Calculated properties

- hcp Cu (P63/mmc), +1% uniaxial strain along [11-20]: GFN1-xTB (tight binding) (remark: without LO-TO splitting) ω_max(Γ) 149 1/cm